Relaxed structures from a DFT study of O on As's site at the Ga core of the Lomer edge dislocation in GaAs (F-43m)

They can include metastable forms and reference structures, such as a clean host or a free molecule. Learned potentials proposed many of the starting structures, and made any amorphous part.

The defect in the dipole's cell (As279Ga280O, charge -1), relaxed in r2SCAN:
560
Lattice="19.9079 -20.1493 -2.0116 19.9108 20.1493 1.9971 0 0 16.0337" pbc="T T T"
As 10.615 -5.381 -0.056
Ga 9.405 -1.325 -0.077
Ga 11.828 -1.325 -0.077
Ga 19.946 -17.997 -0.009
As 22.045 -16.565 -0.011
As 18.084 -16.487 -0.005
Ga 24.436 -12.293 -0.012
Ga 20.448 -12.238 -0.007
Ga 16.532 -12.122 -0.013
Ga 12.634 -11.986 0.003
As 26.511 -10.899 -0.013
As 22.461 -10.809 -0.008
As 10.615 -10.687 0.014
As 14.618 -10.651 -0.019
As 18.529 -10.748 -0.007
Ga 8.633 -6.686 0.025
Ga 12.598 -6.685 0.023
Ga 16.505 -6.562 0.002
Ga 20.379 -6.474 -0.005
Ga 24.395 -6.467 -0.008
Ga 28.487 -6.395 -0.01
Ga 32.564 -6.396 -0.011
As 6.727 -5.231 -0.003
As 14.504 -5.232 -0.005
As 18.361 -5.036 -0.002
As 22.327 -5.026 -0.007
As 26.371 -4.98 -0.005
As 34.68 -4.979 -0.013
As 30.525 -4.878 -0.01
Ga 5.553 -0.822 0
Ga 15.68 -0.822 -0.003
Ga 1.536 -0.738 0
Ga 19.696 -0.739 -0.007
Ga 23.737 -0.698 -0.004
Ga 37.315 -0.696 -0.014
Ga 27.794 -0.629 -0.008
Ga 33.255 -0.628 -0.008
Ga 10.616 -4.026 1.946
As 19.547 -19.393 1.998
Ga 18.301 -15.074 1.997
Ga 22.26 -15.143 1.993
As 24.354 -13.754 1.988
As 20.339 -13.658 1.997
As 16.471 -13.504 1.994
Ga 18.54 -9.359 2
Ga 22.47 -9.364 1.997
Ga 26.508 -9.408 1.991
Ga 10.615 -9.339 2.012
Ga 14.633 -9.336 2.005
As 8.604 -8.027 2.021
As 12.627 -8.026 2.019
As 16.583 -7.934 2.002
As 20.48 -7.9 1.998
As 24.476 -7.93 1.996
As 28.508 -7.894 1.993
Ga 6.834 -3.867 1.997
Ga 14.398 -3.868 1.995
Ga 18.174 -3.621 2.001
Ga 22.143 -3.593 1.997
Ga 26.238 -3.519 1.999
Ga 34.812 -3.518 1.992
Ga 30.525 -3.374 1.995
As 8.785 -2.523 1.972
As 12.446 -2.524 1.972
As 5.114 -2.217 2.001
As 16.117 -2.217 1.998
As 20.058 -2.141 1.999
As 24.068 -2.117 2.001
As 36.983 -2.115 1.991
As 28.223 -2.012 1.997
As 32.826 -2.012 1.997
Ga 8.199 1.878 1.973
Ga 13.034 1.879 1.971
Ga 4.056 2.099 2
Ga 17.177 2.099 1.993
Ga 21.195 2.151 1.999
Ga 25.107 2.216 1.998
Ga 35.944 2.216 1.995
Ga 28.789 2.67 2.003
Ga 32.26 2.67 1.996
As 10.617 3.089 1.987
As 6.256 3.444 1.985
As 14.978 3.444 1.982
As 19.096 3.583 1.999
As 23.057 3.663 1.997
As 26.767 3.931 2.001
As 34.283 3.93 1.996
As 30.525 4.269 2
Ga 8.603 7.711 1.997
Ga 12.632 7.711 1.996
Ga 16.706 7.855 1.999
Ga 20.694 7.912 1.996
Ga 24.609 8.028 1.991
Ga 28.507 8.163 2.001
As 10.617 9.232 1.998
As 14.632 9.25 2
As 18.68 9.341 1.997
As 22.612 9.402 1.997
As 26.523 9.498 1.981
Ga 24.638 13.588 2.003
Ga 16.748 13.683 2
Ga 20.763 13.676 2
As 18.815 15.124 2
As 22.78 15.113 2
Ga 19.942 -17.99 4.003
As 22.044 -16.564 3.999
As 18.08 -16.476 4.009
Ga 24.441 -12.297 3.994
Ga 20.453 -12.24 4.003
Ga 16.548 -12.142 4.008
Ga 12.633 -11.984 4.013
As 26.513 -10.9 3.995
As 18.536 -10.753 4.004
As 22.467 -10.812 4
As 10.615 -10.679 4.015
As 14.639 -10.679 4.012
Ga 8.627 -6.674 4.014
Ga 12.605 -6.673 4.012
Ga 16.511 -6.564 4.005
Ga 20.384 -6.475 4.002
Ga 24.398 -6.468 4
Ga 28.488 -6.396 3.998
Ga 32.563 -6.397 3.997
As 10.615 -5.372 3.952
As 6.72 -5.228 4.002
As 14.511 -5.228 4
As 18.366 -5.037 4.003
As 22.331 -5.027 4.001
As 26.372 -4.98 4.003
As 34.678 -4.98 3.995
As 30.525 -4.878 3.999
Ga 9.399 -1.235 3.971
Ga 11.834 -1.235 3.971
Ga 5.545 -0.822 4.002
Ga 15.687 -0.821 3.998
Ga 1.53 -0.733 4.01
Ga 19.702 -0.733 4.003
Ga 23.74 -0.695 4.006
Ga 37.312 -0.694 3.995
Ga 27.796 -0.626 4.002
Ga 33.253 -0.626 4.001
As 7.746 0.523 3.992
As 13.486 0.523 3.991
As 3.675 0.698 4.006
As 17.558 0.699 3.999
As 21.595 0.755 4.007
As 25.612 0.842 4.003
As 35.44 0.843 4.001
As 29.279 1.336 4.008
As 31.77 1.336 4.002
Ga 10.617 4.622 3.994
Ga 6.415 4.891 3.995
Ga 14.819 4.891 3.992
Ga 18.882 5.006 4.003
Ga 22.84 5.076 3.999
Ga 26.675 5.301 4.006
Ga 34.376 5.3 4.001
Ga 30.526 5.57 4.003
As 8.586 6.2 3.999
As 12.648 6.2 3.998
As 16.788 6.394 3.999
As 20.802 6.491 4.001
As 24.669 6.646 3.998
As 28.514 6.833 4.006
As 32.537 6.834 4.005
Ga 10.617 10.74 4.003
Ga 14.635 10.741 4.004
Ga 18.671 10.786 4.002
Ga 22.602 10.791 4.004
Ga 26.508 10.813 4.005
As 16.665 12.22 4.003
As 20.662 12.249 4.003
As 24.558 12.215 4.003
As 12.634 12.255 4.004
Ga 22.968 16.529 4.003
Ga 18.999 16.557 4.005
As 21.085 18.009 4.004
Ga 10.616 -4.012 5.929
As 19.55 -19.397 6.006
Ga 18.296 -15.067 6.018
Ga 22.257 -15.14 6.004
As 20.337 -13.656 6.009
As 24.348 -13.746 6.001
As 16.465 -13.495 6.028
Ga 18.539 -9.359 6.007
Ga 22.471 -9.365 6.005
Ga 26.508 -9.408 6
Ga 10.615 -9.337 6.017
Ga 14.63 -9.334 6.016
As 8.607 -8.02 6.017
As 12.624 -8.02 6.015
As 16.583 -7.934 6.008
As 20.48 -7.901 6.006
As 24.476 -7.931 6.004
As 28.508 -7.895 6.001
Ga 6.833 -3.858 5.996
Ga 14.4 -3.859 5.994
Ga 18.176 -3.623 6.006
Ga 22.144 -3.594 6.005
Ga 26.238 -3.52 6.007
Ga 34.812 -3.518 6
Ga 30.525 -3.375 6.003
As 8.785 -2.513 5.982
As 12.447 -2.514 5.982
As 5.11 -2.213 6.007
As 16.122 -2.213 6.004
As 20.058 -2.142 6.006
As 24.068 -2.117 6.009
As 36.983 -2.116 5.999
As 28.223 -2.013 6.005
As 32.826 -2.013 6.004
Ga 8.193 1.901 6
Ga 13.04 1.9 5.998
Ga 4.054 2.099 6.011
Ga 17.18 2.099 6.004
Ga 21.2 2.158 6.011
Ga 25.107 2.219 6.009
Ga 35.945 2.218 6.006
Ga 28.79 2.675 6.012
Ga 32.26 2.674 6.006
As 10.617 3.096 6.003
As 6.248 3.456 6.009
As 14.986 3.455 6.006
As 19.098 3.585 6.01
As 23.061 3.673 6.011
As 26.766 3.934 6.013
As 34.284 3.933 6.007
As 30.525 4.276 6.011
Ga 8.604 7.709 6.004
Ga 12.631 7.709 6.004
Ga 16.702 7.852 6.004
Ga 20.688 7.91 6.006
Ga 24.593 8.008 6.012
Ga 28.508 8.165 6.011
As 10.617 9.23 6.006
As 14.629 9.249 6.007
As 18.674 9.338 6.004
As 22.605 9.397 6.008
As 26.502 9.47 6.012
Ga 24.632 13.585 6.005
Ga 16.745 13.682 6.008
Ga 20.758 13.675 6.007
As 18.812 15.123 6.008
As 22.776 15.112 6.005
As 10.615 -5.404 7.922
Ga 19.946 -17.997 8.01
As 22.044 -16.564 8.007
As 18.083 -16.487 8.015
Ga 24.434 -12.29 8.006
Ga 20.444 -12.237 8.014
Ga 16.519 -12.106 8.035
Ga 12.632 -11.978 8.025
As 26.509 -10.897 8.004
As 22.458 -10.807 8.012
As 10.615 -10.674 8.022
As 18.525 -10.746 8.016
Ga 8.609 -6.682 8.019
Ga 12.622 -6.682 8.017
Ga 16.511 -6.563 8.008
Ga 20.381 -6.475 8.01
Ga 24.395 -6.468 8.008
Ga 28.487 -6.396 8.006
Ga 32.564 -6.397 8.005
As 6.718 -5.222 8.002
As 14.513 -5.223 8
As 18.365 -5.035 8.011
As 22.328 -5.027 8.01
As 26.371 -4.981 8.011
As 34.68 -4.98 8.003
As 30.525 -4.879 8.007
Ga 9.397 -1.25 7.99
Ga 11.835 -1.251 7.99
Ga 5.545 -0.827 8.012
Ga 15.687 -0.827 8.009
Ga 1.534 -0.738 8.018
Ga 19.699 -0.738 8.01
Ga 23.738 -0.697 8.014
Ga 37.314 -0.696 8.004
Ga 27.794 -0.628 8.01
Ga 33.255 -0.627 8.009
As 7.749 0.516 8.014
As 13.483 0.515 8.012
As 3.677 0.696 8.017
As 17.555 0.696 8.01
As 21.592 0.751 8.014
As 25.61 0.84 8.011
As 35.442 0.841 8.009
As 29.279 1.334 8.014
As 31.77 1.333 8.008
Ga 10.617 4.629 8.007
Ga 6.408 4.905 8.011
Ga 14.826 4.905 8.008
Ga 18.885 5.008 8.013
Ga 22.845 5.083 8.02
Ga 26.677 5.305 8.018
Ga 34.374 5.304 8.012
Ga 30.526 5.574 8.017
As 8.585 6.205 8.011
As 12.649 6.205 8.01
As 16.794 6.402 8.012
As 20.804 6.493 8.012
As 24.675 6.655 8.032
As 28.515 6.839 8.019
As 32.536 6.839 8.018
Ga 10.618 10.74 8.011
Ga 14.635 10.74 8.012
Ga 18.671 10.785 8.009
Ga 22.602 10.791 8.011
Ga 26.511 10.816 8.016
As 16.666 12.219 8.011
As 20.661 12.249 8.011
As 24.559 12.216 8.009
As 12.635 12.254 8.013
Ga 22.967 16.527 8.008
Ga 18.999 16.556 8.012
As 21.085 18.008 8.01
As 14.604 -10.625 8.057
Ga 10.616 -3.889 9.729
As 19.55 -19.398 10.014
Ga 18.301 -15.076 10.018
Ga 22.258 -15.141 10.011
As 20.337 -13.658 10.016
As 24.348 -13.746 10.009
As 16.469 -13.51 10.02
Ga 18.523 -9.355 10.02
Ga 22.459 -9.36 10.016
Ga 26.504 -9.406 10.009
Ga 10.616 -9.335 10.018
As 16.562 -7.922 10.019
As 20.463 -7.896 10.017
As 24.468 -7.929 10.013
As 28.506 -7.894 10.01
Ga 6.811 -3.887 10.015
Ga 14.421 -3.887 10.012
Ga 18.169 -3.625 10.018
Ga 22.137 -3.594 10.014
Ga 26.235 -3.52 10.016
Ga 34.815 -3.519 10.009
Ga 30.526 -3.375 10.012
As 8.752 -2.52 10.039
As 12.48 -2.521 10.039
As 5.115 -2.215 10.021
As 16.117 -2.215 10.018
As 20.052 -2.144 10.016
As 24.064 -2.12 10.018
As 36.987 -2.118 10.008
As 28.221 -2.014 10.013
As 32.828 -2.014 10.013
Ga 8.193 1.906 10.014
Ga 13.041 1.905 10.013
Ga 4.055 2.101 10.019
Ga 17.179 2.101 10.013
Ga 21.196 2.151 10.018
Ga 25.108 2.215 10.016
Ga 35.944 2.215 10.013
Ga 28.789 2.669 10.019
Ga 32.26 2.669 10.012
As 10.617 3.099 10.013
As 6.247 3.459 10.016
As 14.986 3.459 10.013
As 19.098 3.584 10.017
As 23.058 3.662 10.017
As 26.767 3.93 10.019
As 34.283 3.929 10.014
As 30.525 4.269 10.016
Ga 8.603 7.713 10.015
Ga 12.632 7.713 10.015
Ga 16.709 7.858 10.017
Ga 20.697 7.913 10.017
Ga 24.622 8.044 10.039
Ga 28.509 8.171 10.024
As 10.617 9.233 10.016
As 14.633 9.252 10.017
As 18.683 9.342 10.016
As 22.616 9.404 10.02
Ga 24.631 13.587 10.009
Ga 16.748 13.682 10.016
Ga 20.761 13.674 10.015
As 18.814 15.123 10.017
As 22.777 15.114 10.013
Ga 14.569 -9.255 10.069
As 8.692 -7.907 10.095
As 12.539 -7.907 10.094
As 26.537 9.524 10.057
Ga 19.946 -17.996 12.018
As 22.044 -16.565 12.015
As 18.083 -16.486 12.021
Ga 24.435 -12.291 12.013
Ga 20.448 -12.239 12.02
Ga 16.537 -12.13 12.02
Ga 12.624 -11.985 12.028
As 26.51 -10.897 12.012
As 22.46 -10.808 12.018
As 10.615 -10.67 12.029
As 14.62 -10.665 12.024
As 18.529 -10.749 12.02
Ga 16.419 -6.568 12.023
Ga 20.338 -6.47 12.02
Ga 24.379 -6.467 12.017
Ga 28.483 -6.396 12.015
Ga 32.568 -6.397 12.014
As 6.847 -5.228 12.029
As 14.385 -5.228 12.026
As 18.294 -5.04 12.023
As 22.299 -5.029 12.018
As 26.361 -4.982 12.02
As 34.69 -4.981 12.012
As 30.525 -4.88 12.015
Ga 9.402 -1.231 12.023
Ga 11.83 -1.232 12.023
Ga 5.545 -0.821 12.024
Ga 15.687 -0.821 12.021
Ga 1.534 -0.737 12.027
Ga 19.699 -0.737 12.019
Ga 23.738 -0.697 12.022
Ga 37.315 -0.696 12.012
Ga 27.794 -0.629 12.018
Ga 33.255 -0.629 12.017
As 7.746 0.521 12.019
As 13.486 0.521 12.018
As 3.676 0.698 12.024
As 17.556 0.699 12.017
As 21.591 0.75 12.022
As 25.611 0.839 12.019
As 35.442 0.839 12.017
As 29.279 1.332 12.022
As 31.769 1.331 12.016
Ga 10.617 4.631 12.018
Ga 6.409 4.906 12.02
Ga 14.825 4.906 12.017
Ga 18.884 5.008 12.021
Ga 22.84 5.074 12.02
Ga 26.679 5.3 12.024
Ga 34.372 5.299 12.019
Ga 30.526 5.565 12.02
As 8.584 6.206 12.019
As 12.649 6.206 12.018
As 16.794 6.403 12.02
As 20.804 6.491 12.019
As 24.671 6.641 12.024
As 28.518 6.832 12.023
As 32.533 6.833 12.021
Ga 10.618 10.741 12.021
Ga 14.639 10.743 12.022
Ga 18.682 10.79 12.021
Ga 22.619 10.796 12.024
As 16.674 12.221 12.021
As 24.58 12.228 12.02
As 12.637 12.255 12.021
As 20.678 12.254 12.022
Ga 22.974 16.524 12.02
Ga 19.005 16.556 12.022
As 21.091 18.005 12.021
Ga 8.914 -6.509 12.103
Ga 12.318 -6.508 12.102
Ga 26.573 10.894 12.069
O 10.615 -5.56 12.323
Ga 10.615 -4.245 13.831
As 8.834 -2.644 13.938
As 12.398 -2.646 13.938
As 19.552 -19.399 14.021
Ga 18.3 -15.075 14.025
Ga 22.258 -15.141 14.019
As 20.337 -13.658 14.023
As 24.348 -13.746 14.016
As 16.469 -13.508 14.023
Ga 18.528 -9.355 14.022
Ga 22.463 -9.361 14.021
Ga 26.505 -9.407 14.017
Ga 14.6 -9.295 14.004
As 8.653 -7.974 14.022
As 12.577 -7.974 14.021
As 16.568 -7.925 14.027
As 20.467 -7.897 14.023
As 24.47 -7.929 14.021
As 28.506 -7.894 14.019
Ga 6.814 -3.867 14.026
Ga 14.418 -3.867 14.024
Ga 18.165 -3.624 14.027
Ga 22.136 -3.594 14.022
Ga 26.234 -3.52 14.024
Ga 34.816 -3.519 14.016
Ga 30.525 -3.375 14.02
As 5.115 -2.207 14.031
As 16.117 -2.207 14.027
As 20.049 -2.146 14.022
As 24.063 -2.12 14.025
As 36.988 -2.118 14.015
As 28.221 -2.015 14.021
As 32.828 -2.015 14.021
Ga 8.189 1.906 14.022
Ga 13.045 1.905 14.021
Ga 4.055 2.1 14.029
Ga 17.179 2.1 14.022
Ga 21.196 2.152 14.026
Ga 25.107 2.214 14.023
Ga 35.945 2.214 14.02
Ga 28.79 2.668 14.027
Ga 32.26 2.667 14.021
As 10.617 3.098 14.018
As 6.246 3.46 14.023
As 14.988 3.46 14.02
As 19.098 3.584 14.025
As 23.058 3.663 14.023
As 26.768 3.929 14.027
As 34.282 3.927 14.021
As 30.525 4.268 14.025
Ga 8.603 7.713 14.023
Ga 12.632 7.713 14.023
Ga 16.707 7.858 14.024
Ga 20.694 7.911 14.023
Ga 24.603 8.02 14.023
Ga 28.517 8.164 14.026
As 10.617 9.233 14.024
As 14.633 9.252 14.025
As 18.682 9.342 14.023
As 22.612 9.401 14.024
As 26.521 9.485 14.024
Ga 24.723 13.582 14.024
Ga 16.764 13.683 14.025
Ga 20.804 13.679 14.025
As 18.843 15.121 14.025
As 22.847 15.109 14.025
Ga 10.615 -9.35 14.051
As 7.774 0.475 15.995
As 13.458 0.475 15.994
As 3.68 0.695 16.032
As 17.553 0.696 16.025
As 21.59 0.749 16.029
As 25.61 0.839 16.027
As 35.442 0.839 16.024
As 29.279 1.332 16.032
As 31.77 1.332 16.026
Ga 10.617 4.627 16.023
Ga 6.408 4.906 16.026
Ga 14.826 4.905 16.023
Ga 18.884 5.007 16.029
Ga 22.84 5.074 16.027
Ga 26.678 5.3 16.029
Ga 34.373 5.3 16.024
Ga 30.526 5.565 16.029
As 8.585 6.204 16.026
As 12.649 6.205 16.025
As 16.794 6.403 16.027
As 20.804 6.491 16.026
As 24.671 6.642 16.027
As 28.518 6.832 16.03
As 32.534 6.832 16.028
Ga 10.617 10.741 16.029
Ga 14.638 10.742 16.03
Ga 18.679 10.789 16.026
Ga 22.614 10.795 16.026
Ga 26.541 10.854 16.004
As 16.672 12.221 16.029
As 24.574 12.225 16.028
As 12.636 12.255 16.03
As 20.674 12.253 16.027
Ga 22.978 16.526 16.029
Ga 19.006 16.556 16.029
As 21.093 18.004 16.026
